Simulation summary

Crystal, Space group, measured, Theory, Result
Ni4CoGeO8, F-43m, -, DFT-HSE06, "theoretical smallest direct band-gap energy Eg,dir 1.72 eV; density ρ 5.93 g cm⁻³; formation energy with respect to competing phases 36 meV/atom"
calcium chloride (CaCl₂), P4₂/mnm, "CaCl2 (Pnnm): band gap 10.5 eV (single crystal, XPS and quantum yield)", DFT-HSE06, "theoretical smallest direct band-gap energy Eg,dir 6.90 eV"
barium magnesium telluride (BaMg₂Te₃), Cmcm, -, r²SCAN+rVV10, "theoretical smallest direct band-gap energy Eg,dir 2.00 eV"
Zn₂MoSiN₄, Pc, -, DFT-r2SCAN, "theoretical smallest direct band-gap energy Eg,dir 0.92 eV"
sodium nickel aluminum oxide (Na₂NiAlO₄), Imma, -, DFT-HSE06, "theoretical smallest direct band-gap energy Eg,dir 2.20 eV"
FeVO2(OH)2, P21/m, -, r²SCAN+U, "theoretical smallest direct band-gap energy Eg,dir 0.98 eV"
Na2NbSe3, P-1, -, r²SCAN+rVV10, "theoretical smallest direct band-gap energy Eg,dir 0.10 eV; theoretical band gap with SOC 0.06 eV"
anti-Ruddlesden–Popper Ba₄As₂O, -, -, DFT-HSE06, "theoretical smallest direct band-gap energy Eg,dir 1.23 eV"